| formula | case | theory | remark | binding energy Eb of the ruthenium 3d5/2 level with respect to the Fermi energy after calibration to one experimental line [eV] | ΔBE(Ru 3d5/2) vs. the substrate peak [eV] |
|---|---|---|---|---|---|
| Ru(0001), with a quarter layer of O in hcp hollows (2×2) | surface Ru atom (bonded to 9 Ru, and to Br of the adsorbate; 1.2 Å below the adsorbate-free surface's top heavy atom; one of 4 alike) beside reacted SiBr4 (split into Br2Si (on O and Ru) and 2 × Br (on Ru)), coverage 0.99 per nm² | RPBE ΔSCF on r²SCAN+rVV10 geometries | its lab check passed, but had no case like this; other products may be lower | 279.64 | -0.35 |